DFT results

Si28B6P4O75 glass (a borophosphosilicate with Si, B and P in the atomic proportions 14:3:2), reaction Si-O + H2O → Si-OH + H-O of one molecule with one Si-O bond, state: pre-reaction complex, site: one bond selected for low TS energy, length: 1.62 Å, attacked Si neighbours: 4 O, leaving O neighbours: 2 Si, bond angle at leaving O: 133° / r²SCAN+rVV10 (remark: the glass is a bond-switching model) / partial charge of the attacked silicon from Bader analysis 3.28 e / net Bader charge on the departing O -1.62 e / net Bader charge on the reacting molecule's O -1.41 e / net atomic charge of the transferred H from Bader analysis 0.70 e
hydrogenated amorphous silicon carbide (SiC:H) with 42% H (modelled as Si40C44H60), reaction Si-H + HF → Si-F + H2 of one molecule with one Si-H bond, at one 1.51 Å bond picked as typical, with the attacked Si bonded to 1 H and 3 C, and the leaving H to 1 Si, in the product / r²SCAN+rVV10 (remark: the glass is a bond-switching model) / partial charge of the attacked silicon from Bader analysis 2.90 e / net Bader charge on the reacting molecule's F -0.88 e
hydrogenated amorphous silicon carbon nitride (SiCN:H) with 39 at.% H (model composition Si36N22C28H54), reaction Si-C + H2 → Si-H + H-C of one molecule with one Si-C bond, at one 1.92 Å bond picked for a low transition state, with the attacked Si bonded to 2 N and 2 C, and the leaving C to 1 H and 3 Si at angles of 93°, 102° and 146° to the bond, before the molecule comes / r²SCAN+rVV10 (remark: the glass is a bond-switching model) / partial charge of the attacked silicon from Bader analysis 2.87 e / net Bader charge on the departing C -2.11 e
amorphous SiO2, reaction Si-O + HCl → Si-Cl + H-O of one molecule with one Si-O bond, at one 1.61 Å bond picked as typical, with the attacked Si bonded to 4 O, and the leaving O to 2 Si at an angle of 158° to the bond, at the transition state / r²SCAN+rVV10 (remark: a learned potential made the glass) / partial charge of the attacked silicon from Bader analysis 3.19 e / net Bader charge on the departing O -1.50 e / net Bader charge on the reacting molecule's Cl -0.73 e / net atomic charge of the transferred H from Bader analysis 0.66 e